Simulation summary

At the HSE06 on r2SCAN geometries level, AlSb (F-43m) with Se on 6.25% of the Sb sites (1.1×10²¹ cm⁻³) (periodic array of neutral dopants, at the undoped r2SCAN+rVV10 lattice, no spin-orbit coupling) (remark: not checked against measurements; its carriers are neither clearly free nor bound) shows a theoretical mean energy of the in-gap impurity band above the valence band maximum of 1.78 eV, a theoretical energy of the in-gap impurity band bottom with respect to the valence band edge of 1.47 eV, a theoretical maximum energy of the in-gap impurity band (IB), referenced to Ev of 2.02 eV, a fractional occupation of the impurity band in the band gap of 50 %, a Se-projected weight of the in-gap impurity band of 7 % and a degree of localisation of the in-gap impurity band on the atoms neighbouring Se of 20 %.
At the HSE06 on r2SCAN geometries level, O-doped 4H-SiC (P6₃mc, 3.0×10²¹ cm⁻³, 6.25% of C sites substituted) (periodic array of neutral dopants, hexagonal site beside 4 Si, at the undoped r2SCAN lattice, site symmetry m, no SOC) (remark: not checked against measurements; the structure may be peculiar to so small a cell; another form is close in energy, and other methods may prefer it) shows a theoretical mean energy of the in-gap impurity band above the valence band maximum of 1.42 eV, a theoretical energy of the in-gap impurity band bottom with respect to the valence band edge of 0.35 eV, a theoretical maximum energy of the in-gap impurity band (IB), referenced to Ev of 1.96 eV, a fractional occupation of the impurity band in the band gap of 100 %, an O-projected weight of the in-gap impurity band of 5 % and a degree of localisation of the in-gap impurity band on the atoms neighbouring O of 45 %.
According to LAK on r2SCAN geometries, the F-43m phase of SiGe with Cd-for-Si substitution at 6.25% of the Si positions (doping level 1.5×10²¹ cm⁻³) (ordered alloy, periodically repeated neutral dopants, lattice constants fixed at the undoped r2SCAN values, no SOC) (remark: not checked against measurements; its carriers are neither clearly free nor bound; the valence band edge is ill-defined) has a theoretical mean energy of the in-gap impurity band above the valence band maximum of 0.16 eV, a theoretical energy of the in-gap impurity band bottom with respect to the valence band edge of -0.13 eV, a theoretical maximum energy of the in-gap impurity band (IB), referenced to Ev of 0.57 eV, a fractional occupation of the impurity band in the band gap of 40 %, a Cd-projected weight of the in-gap impurity band of 14 % and a degree of localisation of the in-gap impurity band on the atoms neighbouring Cd of 36 %.
At the TASK on r2SCAN geometries level, diamond (Fd-3m structure) in which gallium substitutes for 1.56% of the carbon atoms (2.8×10²¹ impurities per cubic centimeter) (periodically repeated neutral dopants, lattice constants fixed at the undoped r2SCAN values, no SOC) (remark: not checked against measurements; its carriers are neither clearly free nor bound; the valence band edge is ill-defined) shows a theoretical mean energy of the in-gap impurity band above the valence band maximum of 0.23 eV, a theoretical energy of the in-gap impurity band bottom with respect to the valence band edge of -0.20 eV, a theoretical maximum energy of the in-gap impurity band (IB), referenced to Ev of 0.65 eV, a fractional occupation of the impurity band in the band gap of 62 %, a Ga-projected weight of the in-gap impurity band of 18 % and a degree of localisation of the in-gap impurity band on the atoms neighbouring Ga of 27 %.
At the TASK on r2SCAN geometries level, SiGe (F-43m) with O on 6.25% of the Si sites (1.5×10²¹ cm⁻³) (ordered alloy, periodic array of neutral dopants, at the undoped r2SCAN lattice, site symmetry mm2, no spin-orbit coupling) (remark: not checked against measurements; the host is distorted throughout the cell; another form is close in energy, and other methods may prefer it) shows a theoretical mean energy of the in-gap impurity band above the valence band maximum of 0.74 eV, a theoretical energy of the in-gap impurity band bottom with respect to the valence band edge of 0.47 eV, a theoretical maximum energy of the in-gap impurity band (IB), referenced to Ev of 1.10 eV, a fractional occupation of the impurity band in the band gap of 0.0 %, an O-projected weight of the in-gap impurity band of 6 % and a degree of localisation of the in-gap impurity band on the atoms neighbouring O of 49 %.
At the r2SCAN on r2SCAN+rVV10 geometries level, 2H-stacked MoSe2 (P63/mmc) in which osmium substitutes for 4.17% of the molybdenum atoms (impurity density 6.7×10²⁰ cm⁻³) (bulk, supercell with neutral dopants, fixed undoped r2SCAN+rVV10 lattice, Wyckoff site symmetry mm2, spin-orbit coupling omitted) (remark: not checked against measurements; another form is close in energy, and other methods may prefer it) shows a theoretical mean energy of the in-gap impurity band above the valence band maximum of 0.46 eV, a theoretical energy of the in-gap impurity band bottom with respect to the valence band edge of 0.33 eV, a theoretical maximum energy of the in-gap impurity band (IB), referenced to Ev of 0.53 eV, a fractional occupation of the impurity band in the band gap of 100 %, an Os-projected weight of the in-gap impurity band of 23 % and a degree of localisation of the in-gap impurity band on the atoms neighbouring Os of 10 %.
At the LAK on r2SCAN geometries level, hexagonal GaN (P63mc) in which Sb substitutes for 1.39% of the N (dopant concentration 6.1×10²⁰ cm⁻³) (periodically repeated neutral dopants, lattice constants fixed at the undoped r2SCAN values, no SOC) (remark: not checked against measurements) shows a theoretical mean energy of the in-gap impurity band above the valence band maximum of 0.76 eV, a theoretical energy of the in-gap impurity band bottom with respect to the valence band edge of 0.65 eV, a theoretical maximum energy of the in-gap impurity band (IB), referenced to Ev of 0.87 eV, a fractional occupation of the impurity band in the band gap of 100 %, a Sb-projected weight of the in-gap impurity band of 37 % and a degree of localisation of the in-gap impurity band on the atoms neighbouring Sb of 17 %.
At the r2SCAN level, the F-43m phase of SiGe with Se-for-Si substitution at 6.25% of the Si positions (doping level 1.5×10²¹ cm⁻³) (neutral dopants periodically arranged in the ordered alloy, cell fixed to the undoped r2SCAN one, site point group -43m, spin-orbit interaction omitted) (remark: not checked against measurements; its carriers are neither clearly free nor bound) shows a theoretical mean energy of the in-gap impurity band above the valence band maximum of 0.81 eV, a theoretical energy of the in-gap impurity band bottom with respect to the valence band edge of 0.27 eV, a theoretical maximum energy of the in-gap impurity band (IB), referenced to Ev of 1.01 eV, a fractional occupation of the impurity band in the band gap of 97 %, a Se-projected weight of the in-gap impurity band of 12 % and a degree of localisation of the in-gap impurity band on the atoms neighbouring Se of 43 %.
At the LAK on r2SCAN geometries level, α-Ga2O3 (R-3c) with Sb on 1.56% of the Ga sites (6.5×10²⁰ cm⁻³) (periodic array of neutral dopants, at the undoped r2SCAN lattice, no spin-orbit coupling) (remark: not checked against measurements) shows a theoretical mean energy of the in-gap impurity band above the valence band maximum of 2.68 eV, a theoretical energy of the in-gap impurity band bottom with respect to the valence band edge of 2.61 eV, a theoretical maximum energy of the in-gap impurity band (IB), referenced to Ev of 2.70 eV, a fractional occupation of the impurity band in the band gap of 100 %, a Sb-projected weight of the in-gap impurity band of 36 % and a degree of localisation of the in-gap impurity band on the atoms neighbouring Sb of 52 %.
According to TASK on r2SCAN geometries, diamond (Fd-3m) with Te on 3.12% of the C sites (5.5×10²¹ cm⁻³) (periodic array of neutral dopants, at the undoped r2SCAN lattice, site symmetry 3m, no spin-orbit coupling) (remark: not checked against measurements; another form is close in energy, and other methods may prefer it; its carriers are neither clearly free nor bound) has a theoretical mean energy of the in-gap impurity band above the valence band maximum of 3.55 eV, a theoretical energy of the in-gap impurity band bottom with respect to the valence band edge of 2.77 eV, a theoretical maximum energy of the in-gap impurity band (IB), referenced to Ev of 3.90 eV, a fractional occupation of the impurity band in the band gap of 97 %, a Te-projected weight of the in-gap impurity band of 34 % and a degree of localisation of the in-gap impurity band on the atoms neighbouring Te of 32 %.
At the r2SCAN level, Pmc2₁ MgZnO2 with an Sb-for-Zn substitution level of 3.12% (6.6×10²⁰ cm⁻³) (long-range-ordered alloy, q = 0 dopant with periodic images, r2SCAN lattice of the undoped host, site point group m, no SOC) (remark: not checked against measurements; another form is close in energy, and other methods may prefer it) shows a theoretical mean energy of the in-gap impurity band above the valence band maximum of 1.21 eV, a theoretical energy of the in-gap impurity band bottom with respect to the valence band edge of 1.11 eV, a theoretical maximum energy of the in-gap impurity band (IB), referenced to Ev of 1.24 eV, a fractional occupation of the impurity band in the band gap of 100 %, a Sb-projected weight of the in-gap impurity band of 29 % and a degree of localisation of the in-gap impurity band on the atoms neighbouring Sb of 57 %.
At the TASK on r2SCAN geometries level, Bi-substituted In2O3 (Ia-3, 6.25% of the In sublattice, dopant concentration 1.9×10²¹ cm⁻³) (periodically repeated neutral dopants, site with 6 O neighbors and point symmetry -3, r2SCAN lattice constants of the pristine host, no SOC) (remark: not checked against measurements; another form is close in energy, and other methods may prefer it) shows a theoretical mean energy of the in-gap impurity band above the valence band maximum of 1.07 eV, a theoretical energy of the in-gap impurity band bottom with respect to the valence band edge of 0.76 eV, a theoretical maximum energy of the in-gap impurity band (IB), referenced to Ev of 1.14 eV, a fractional occupation of the impurity band in the band gap of 100 %, a Bi-projected weight of the in-gap impurity band of 25 % and a degree of localisation of the in-gap impurity band on the atoms neighbouring Bi of 62 %.
At the r2SCAN level, Si3Ge (P-4m2) doped with cadmium to 7.5×10²⁰ cm⁻³ (2.08% of the silicon sites) (ordered alloy, charge-neutral dopants repeated periodically, Si_2Ge_2-coordinated site, cell at the pristine-host r2SCAN lattice, site symmetry mm2 (C2v), spin-orbit omitted) (remark: not checked against measurements; another form is close in energy, and other methods may prefer it; its carriers are neither clearly free nor bound; the valence band edge is ill-defined) shows a theoretical mean energy of the in-gap impurity band above the valence band maximum of 0.14 eV, a theoretical energy of the in-gap impurity band bottom with respect to the valence band edge of -0.07 eV, a theoretical maximum energy of the in-gap impurity band (IB), referenced to Ev of 0.35 eV, a fractional occupation of the impurity band in the band gap of 23 %, a Cd-projected weight of the in-gap impurity band of 13 % and a degree of localisation of the in-gap impurity band on the atoms neighbouring Cd of 28 %.